a free-standing (001) film of 6 cation layers cut from monoclinic (P21/c) HfO2 (at +1.5% biaxial strain, bare) was studied in r2SCAN+rVV10 (remark: not checked against measurements), where its surface energy (mean of both faces, relative to the equally strained crystal) equals 2.07 J/m^2, its relative energy (unstrained monoclinic P21/c bulk taken as zero) equals 605.5 meV per cation, its energy of the equally strained parent crystal relative to the unstrained bulk monoclinic (P21/c) phase equals 21.6 meV per cation and its magnitude of the vacuum-level step across the film equals 0.00 eV.
Within LDA on r2SCAN+rVV10 geometries, the 4-cation-layer rutile (P42/mnm) TiO2(110) slab in vacuum (cell: 2×1, cell area: 38 Å², NH3 uptake: 2 per face per cell) (remark: not checked against measurements) is found to have a surface energy (mean of both faces, relative to the crystal and free NH3 at 0 K) of -0.16 J/m^2 and an energy of adsorption on the initially bare film, per NH3 (negative when energetically favoured) of -1.107 eV.
Within PBEsol on r2SCAN+rVV10 geometries, an m-Hf0.5Zr0.5O2 (011) slab in vacuum (P21/c, 8 cation layers) (Hf and Zr ordered on alternate planes, bare slab biaxially strained by +3%) (remark: not checked against measurements) is found to have a surface energy (mean of both faces, relative to the equally strained crystal) of 1.43 J/m^2, a relative energy (unstrained monoclinic P21/c bulk taken as zero) of 503.7 meV per cation, an energy of the equally strained parent crystal relative to the unstrained bulk monoclinic (P21/c) phase of 58.2 meV per cation and a magnitude of the vacuum-level step across the film of 0.07 eV.
a free-standing (100) slab of antipolar orthorhombic (Pbca) ZrO2 with 6 cation layers (indexed with a = 10.1 Å, b = 5.3 Å, c = 5.1 Å, coverage of 1 H2O per 27 Å² on each surface) was studied in r2SCAN+rVV10 (remark: this method missed its lab check), where its surface energy (mean of both faces, relative to the crystal and free H2O at 0 K) equals 0.96 J/m^2 and its energy of adsorption on the initially bare film, per H2O (negative when energetically favoured) equals -1.928 eV.
The (7 5 -1) surface of Cu in Fm-3m (unreconstructed, vicinal to (110)) was studied in LDA on rescaled PBEsol geometries (remark: not checked against measurements), where its surface energy equals 2.14 J/m^2.